At the PBEsol (partly with r²SCAN force constants) + T-matrix and Boltzmann transport level, B in an interstitial position (B$_{i}$) in AlN (BTE-RTA, T = 300 K, q = +1, n$_{def}$ = 1e20 cm⁻³, carrier-phonon scattering not included) (remark: the same calculation in r2SCAN missed its lab check on dopants that give free carriers; the defect's scattering is probably a little low) shows a frequency below which phonons contribute 50% of κ$_L$ of 3.1 THz and a phonon mean free path at 50% cumulative thermal conductivity of 450 nm.

At the HSE06 (partly with r²SCAN force constants) + T-matrix and Boltzmann transport level, W incorporated on the C sublattice (W$_{C}$) in zincblende SiC (charge state +2, off-center W, free-carrier scattering neglected, defect concentration 1×10²⁰ cm⁻³, 300 K, RTA) (remark: the same calculation in r2SCAN missed its lab check on dopants that give free carriers; the defect's scattering is probably a little low; may not be converged in the phonon mesh; from a small supercell, whose images affect the defect strongly) shows a frequency below which phonons contribute 50% of κ$_L$ of 2.1 THz and a phonon mean free path at 50% cumulative thermal conductivity of 670 nm.

According to r²SCAN + T-matrix and Boltzmann transport, a substitutional Se dopant (Se$_{Ge}$) in Ge (charge state +1, 1 unpaired electron, free-carrier scattering neglected, defect concentration 1 × 10²⁰ cm⁻³, T = 300 K, RTA) (remark: this method missed its lab check on dopants that give free carriers; leaves out scattering by the defect's spin or reorientation; sensitive to a small gap between the defect's levels) has a frequency below which phonons contribute 50% of κ$_L$ of 1.1 THz and a phonon mean free path at 50% cumulative thermal conductivity of 520 nm.

At the HSE06 (partly with r²SCAN force constants) + T-matrix and Boltzmann transport level, Na incorporated on the B sublattice (Na$_{B}$) in cubic BN (BTE-RTA, T = 300 K, q = -2, n$_{def}$ = 1e20 cm⁻³, carrier-phonon scattering not included) (remark: the same calculation in r2SCAN missed its lab check on dopants that give free carriers; the defect's scattering is probably a little low) shows a frequency below which phonons contribute 50% of κ$_L$ of 6.2 THz and a phonon mean free path at 50% cumulative thermal conductivity of 210 nm.